First-principles data

wurtzite-structure ZnO with 66.7% of its cation sites occupied by Mg ((0001) film, -1% biaxial strain, one Mg32Zn16O48 SQS) was studied in GGA-PBEsol (remark: the same calculation in r2SCAN+rVV10 missed its lab check), where its basal-plane high-frequency permittivity ε∞,11, 3 ∥ c equals 3.47 and its electronic contribution-only relative permittivity ε∞,33, 3 ∥ c equals 3.56.
inward diffusion of N at the Al/Sc-terminated Al3Sc(111) surface (the most weakly bound atom of an adsorbed layer of 4.6 N atoms/nm² (4 per cell), with the others left on the surface, from its most stable site on the surface to that up to 2.15 Å deep) was studied in BEEF-vdW + harmonic transition-state theory on rescaled rev-vdW-DF2 geometries and vibrations (remark: not checked against measurements), where its base-10 logarithm of the rate constant in s⁻¹ at 200 °C equals 3.9, its base-10 logarithm of the rate constant in s⁻¹ at 300 °C equals 5.5 and its base-10 logarithm of the rate constant in s⁻¹ at 400 °C equals 6.6.
Within RPBE//r2SCAN+rVV10, the reaction O-Hf(NEt2)3* → O-HfH(NEt2)2* + EtN=CHMe (β-hydride elimination; following O-H* + Hf(NEt2)4 → O-Hf(NEt2)3* + HNEt2; the grafted Hf is bonded to one O and one OH of the surface) on hydroxylated α-cristobalite SiO2(101) with 4.9 single silanols per nm² (1.63 nm² surface cell) (remark: not checked against measurements) is found to have an activation energy of 1.63 eV.
Within HSE06, the Si_N defect in β-silicon nitride (charge +2, spin 1/2, on the N site with 3 Si at a mean 1.73 Å, about C1 symmetry, nucleus: Si with 3 N at 1.69 to 1.72 Å and 1 Si at 2.21 Å, 2.21 Å from the atom with the most spin) (remark: the isotropic part lacks core polarization) is found to have an eigenvalue of A(²⁹Si) closest to zero of -16.0 MHz, a ²⁹Si A-tensor principal component of second-largest magnitude of -16.3 MHz and a ²⁹Si HF tensor principal value Aii (largest in magnitude) of -28.9 MHz.
Within r2SCAN with semicore states, an O atom (bonded to 1 Ga and 3 Zn at 1.89 to 2.14 Å) in a-InGaZnO4 cooled at a rate of 270 × 10¹² K/s (quenched sample no. 5, free of defects) (remark: such values missed their lab check; a learned potential made the glass) is found to have a ¹⁷O quadrupole coupling constant (C_Q) of -3.28 MHz.
manganese-doped tetragonal HfO2 (space group P42/nmc) with Mn on 6.25% of its cation sites and compensating vacancies on 3.12% of its O sites (relaxed lattice parameters and positions (zero stress), one Hf30Mn2O62 SQS, no configurational averaging) was studied in GGA-PBEsol (remark: not checked against measurements; the tetragonal cell is distorted, and is tetragonal only on average), where its smallest pseudocubic lattice constant equals 5.066 angstrom, its middle pseudocubic lattice parameter equals 5.080 angstrom and its largest of the three pseudocubic cell lengths equals 5.119 angstrom.
Within GGA-PBEsol, polar orthorhombic (Pca21) HfO2 with Mg on 3.12% of the cation sites and compensating vacancies on 1.56% of the O sites ((001) film at -3% biaxial strain, one quasi-random Hf31MgO63 cell, uniform polarization reversal through the tetragonal structure) (remark: the same calculation in r2SCAN+rVV10 missed its lab check; real films switch at far lower fields) is found to have an intrinsic switching field from the maximum slope of the energy path, forward of 16.7 MV/cm and an intrinsic coercive field for backward switching, from the steepest slope of the energy path of 14.9 MV/cm.
Within ωB97M-V/SMD//B3LYP-D4, the intermediate in the aqueous cleavage of the Si-C bond of Si(OH)3-CH2SiH3 (a cluster model of SiC or SiCO) by OH⁻ (1 further explicit water, etchant at 1 mol/L, associative path; at this point: adduct) is found to have a Wiberg bond index (WBI) for the Si-C bond to the departing group of 0.70, an intrinsic atomic orbital (IAO) charge on the Si center of 1.78 e and a net atomic charge of the leaving C from IAO population analysis of -1.12 e.
Within ωB97M-V/SMD//B3LYP-D4, the second intermediate in the aqueous cleavage of the Ge-O bond of GeF3-OGe(OH)3 (a cluster model of GeO2) by F⁻ (3 further explicit waters, etchant at 1 mol/L, associative path; at this point: adduct) is found to have a Wiberg bond index (WBI) for the Ge-O bond to the departing group of 0.63, an intrinsic atomic orbital (IAO) charge on the Ge center of 1.84 e and a net atomic charge of the leaving O from IAO population analysis of -0.96 e.
the aqueous cleavage of the Ge-O bond of GeF3-OGe(OH)3 (a cluster model of GeO2) by HCl (3 further explicit waters, etchant at 1 mol/L, its parts already together, associative path) was studied in r2SCAN-D4/SMD//B3LYP-D4 (remark: this method missed its lab check; the change with temperature is unreliable), where its log10(k_Eyring/s⁻¹) per bond at 80 °C with 1 mol/L pre-associated etchant equals 9.5.
The etch step HBr(g) → Br (on 1 Hf) + H (on 1 O) (HBr splitting its H-Br bond, starting over Hf and O) on hydroxylated (-111)-oriented monoclinic HfO2 bearing 2.3 terminal hydroxyls and 2.3 bridging hydroxyls (OH) per nm² (1.31 nm² surface cell) was studied in HSE06-D3(BJ)//r2SCAN+rVV10 (remark: not checked against measurements), where its ΔE_ads before reaction (negative if bound) equals -0.65 eV and its reaction energy referenced to the separated reactants equals -1.82 eV.
A surface Co atom (bonded to 7 Si, and to Co of the adsorbate; 0.7 Å below the adsorbate-free surface's top heavy atom) beside reacted Co(CO)3(NO) (split into C2CoNO3 (on Co and Si) and CO (on Co)) on CoSi2(111) (bare, Si-Co-Si termination) (at a coverage of 0.91/nm²) was studied in RPBE ΔSCF on r2SCAN+rVV10 geometries (remark: its lab check passed, but had no case like this; its calibration, in a metal, may not carry over; other products may be lower), where its Co 2p3/2 binding energy (referenced to the Fermi level, calibrated to one measured line) equals 778.38 eV.
Hf(NH2)Cl2(ads) → Hf(NH2)Cl(ads) + Cl(ads) on HfN(100) with mixed Hf/N termination was studied in rev-vdW-DF2, where its length of the breaking Hf-Cl bond in the transition state equals 3.41 angstrom, its imaginary frequency of the transition state (magnitude, rigid slab) equals 62 cm-1, its net Bader charge on the adsorbate in the activated complex equals -0.87 e and its ZPE(TS) − ZPE(reactant state) equals -0.01 eV.
Within rev-vdW-DF2, Ti(C6H6) adsorbed on Si-terminated C54-TiSi2(111) precovered with 17.6 Si per nm² (1.82 nm² cell) (remark: the surface itself rearranges; the layer rearranges into a lower form than its reference; an adsorbed state may be short-lived; the layer is metastable) is found to have a Bader charge on the adsorbate (net) of 1.03 e, an adsorption-induced work function shift Δφ of -0.82 eV and a highest harmonic wavenumber of the adsorbate of 3119 cm-1.
Within HSE06 on r2SCAN geometries, an O atom (bonded to 1 In and 3 Zn; 3.93 Å from the defect) at an O vacancy holding two H (charge 0; as two H on metals; the missing O was bonded to 2 Ga and 1 Zn; nearest metals Zn at 1.9 Å, Ga at 1.9 Å, Ga at 2.1 Å, Ga at 3.0 Å and Ga at 3.1 Å) in a-In–Ga–Zn–O with cation ratio In:Ga:Zn = 1:1:4 (remark: such values missed their lab check; a learned potential made the glass; includes a lasting rearrangement of the glass) is found to have a ¹⁷O quadrupole coupling constant (C_Q) of 3.22 MHz.
Within harmonic transition-state theory on optB88-vdW//rev-vdW-DF2, the reaction Rh(C2H4)* → Rh* + C2H4* on Si-terminated MnP-type RhSi(011) (axes b < a < c) (remark: the same calculation in rev-vdW-DF2 missed its lab check on barriers) is found to have a log10 of the forward rate coefficient in s⁻¹ at 200 °C of -0.6, a log10 of the forward rate coefficient in s⁻¹ at 300 °C of 1.6, a log10 of the forward rate coefficient in s⁻¹ at 400 °C of 3.2 and a base-10 logarithm of the per-site reverse rate constant in s⁻¹ at 300 °C and unit coverages of 6.5.
Within optB88-vdW//rev-vdW-DF2, the reaction MoF4* → MoF3* + F* on Mo/N-terminated β-Mo2N(001) (remark: the same calculation in rev-vdW-DF2 missed its lab check) is found to have an activation energy (Ea) relative to the adsorbed reactant state of 0.85 eV.
wurtzite AlN with Ca on 8.33% of the cation sites and Ti on 8.33% of the cation sites ((0001) film at +2% biaxial strain, one quasi-random Al40Ca4Ti4N48 cell) was studied in GGA-PBEsol (remark: not checked against measurements), where its lattice parameter a equals 3.251 angstrom and its cell length c equals 4.929 angstrom.
The P_i defect in YAG (YAG) was studied in DD-RSH-CAM, where its shortest P–O separation, defect charge +5 equals 1.52 angstrom, its shortest P–O separation, defect charge +3 equals 1.56 angstrom, its shortest P–O separation, defect charge +1 equals 1.61 angstrom and its shortest P–O separation, defect charge -1 equals 1.77 angstrom.
Within r²SCAN, Mn occupying W sites at the coincidence-lattice interface of tetragonal WSi2(110) against Ti-terminated TiN(111) (most stable site, solute coverage 1 atom per 0.71 nm², 4:9 coincidence cell, 0.2° rotation, TiN strained 1.2% and 0.4%) (remark: an idealized interface, with no sites tried inside the TiN) is found to have a nearest Si neighbor distance of the Mn solute of 2.41 angstrom, a nearest Ti neighbor distance of the Mn solute of 2.53 angstrom, a nearest W neighbor distance of the Mn solute of 3.09 angstrom, a net atomic charge of the Mn solute (Bader) of 0.02 e, an on-site moment of the Mn solute by Hirshfeld population analysis of 2.01 μB and a Voronoi volume of the Mn solute of 13.1 Å^3.
CH3CH(CH3)CH3_ads → CH3CH(CH2)CH3_ads + H_ads on aluminum-terminated Al3Ta(110) was studied in harmonic transition-state theory on rev-vdW-DF2 (remark: this method missed its lab check on barriers), where its log10 of the forward rate coefficient in s⁻¹ at 200 °C equals -4.0, its log10 of the forward rate coefficient in s⁻¹ at 300 °C equals -1.2, its log10 of the forward rate coefficient in s⁻¹ at 400 °C equals 0.8, its base-10 logarithm of the per-site reverse rate constant in s⁻¹ at 300 °C and unit coverages equals 3.7 and its log₁₀ of the surface reaction probability per collision from the gas phase at 300 °C equals -13.5.
Within B3LYP-D4/C-PCM, the second transition state in the aqueous cleavage of the Ge-O bond of Ge(OH)3-OH by HF2⁻ (3 further explicit waters, etchant at 1 mol/L, associative path; at this point: 2 H transfers) is found to have an internuclear distance of the scissile Ge–O bond to the leaving group of 1.893 angstrom and a magnitude of the imaginary vibrational frequency of 679 cm-1.
the gas-phase reaction PtCl2(CO)2 + CH3OH → Pt(CH3O)Cl(CO)2 + HCl was studied in transition-state theory with Eckart tunneling on ωB97M-V//ωB97X-D3(BJ) (remark: this method missed its lab check on rates; one step's saddle wasn't found in DFT), where its log10 of the ratio of reaction rate to collision rate at 100 °C in the high-pressure limit equals -17.6, its log10 of the ratio of reaction rate to collision rate at 200 °C in the high-pressure limit equals -15.0, its log10 of the ratio of reaction rate to collision rate at 300 °C in the high-pressure limit equals -13.2 and its log10 of the ratio of reaction rate to collision rate at 400 °C in the high-pressure limit equals -12.0.
Within PBE0-D3(BJ)/SMD//B3LYP-D4, the aqueous cleavage of the Ge-O bond of Ge(OH)3-OGe(OH)3 (a cluster model of GeO2) by NH3 (3 further explicit waters, etchant at 1 mol/L, associative path) (remark: this method missed its lab check) is found to have a maximum Gibbs energy rise from the reactants or any minimum to a later transition state at 25 °C of 56.6 kJ mol⁻¹ and a decadic logarithm of the Eyring–Polanyi rate per bond in s⁻¹ at 25 °C with etchant at 1 mol dm⁻³ of 2.9.